GeMg₂O₆Ti (space group R3), Bi(Mg) defect (site 1 of 2), substituted fraction x = 1/8 by vdW-DF-C09 (remark: doubtful: it includes the strain energy of another functional's geometry) => substitution energy 6.04 eV
CdO₃Zn₂ (space group P3m1), Mg(Zn) defect (site 3 of 4), substituted fraction x = 1/12 by PBE => substitution energy -2.51 eV
PtSe₄Sn (space group P2/m), In(Sn) defect, substituted fraction x = 1/4 by r²SCAN+rVV10 (remark: doubtful: it includes the strain energy of another functional's geometry) => substitution energy 0.21 eV
luzonite-type As₄Ga₃In, Zn(Ga) defect, substituted fraction x = 1/12 by AM05 (remark: doubtful: it includes the strain energy of another functional's geometry) => substitution energy 0.73 eV
In3GaTeSe3 (space group P3m1), As substituting for Se (site 1 of 3), 1 in 12 by PET-OMat-S+D3(BJ) (machine-learned potential) => substitution energy 1.01 eV
C₂NbTa (space group P3̄m1), Bi(Nb) defect, substituted fraction x = 1/8 by LAK (remark: doubtful: it includes the strain energy of another functional's geometry) => substitution energy 6.66 eV
CaLu₂S₄ (space group I4₁/amd), In(Ca) defect, substituted fraction x = 1/4 by BLYP+D3 (remark: doubtful: it includes the strain energy of another functional's geometry) => substitution energy 3.63 eV
MoS₂Se₂Ta (space group P3m1), Sb(S) defect (next to 3 Ta), substituted fraction x = 1/8 by PBE (remark: doubtful: it includes the strain energy of another functional's geometry) => substitution energy 2.70 eV
GeSi (space group P3m1), P(Ge) defect, substituted fraction x = 1/18 by PET-MAD-S 1.6 (machine-learned potential) => substitution energy 0.05 eV
In2GaAs3 (space group P3m1), Sb substituting for As (site 2 of 6), 1 in 18 by PBEsol => substitution energy 0.46 eV
δ-Al3Ni2 (space group P-3m1), Ga substituting for Al (11-fold site), 1 in 18 by PBE => substitution energy 0.31 eV
MgSi (space group P1̄), Zn(Mg) defect (site 2 of 3), substituted fraction x = 1/18 by PBEsol => substitution energy 0.80 eV